Calculated properties

Q: What does r2SCAN with spin–orbit coupling give for negative charge carriers (e⁻) in Ti₃Pt₄Sb₄ [I4̄2m, No. 121] (remark: The undoped crystal's own electrons and holes change the coefficient by 10 μV/K or more up to 10¹⁹ per cm³ at 900 K, and the second set's often at heavier doping and lower temperature too. Those values hang on the gap, and on giving electrons and holes the same relaxation time. HSE06 gives these bands a gap of 1.37 eV)?
A: The Seebeck coefficient at 900 K and a carrier concentration of 1e+18 cm⁻³ is -81 μV/K, the Seebeck coefficient at 900 K and a carrier concentration of 1e+19 cm⁻³ is -477 μV/K, the Seebeck coefficient at 900 K and a carrier concentration of 1e+20 cm⁻³ is -341 μV/K and the Seebeck coefficient at 900 K and a carrier concentration of 1e+21 cm⁻³ is -177 μV/K.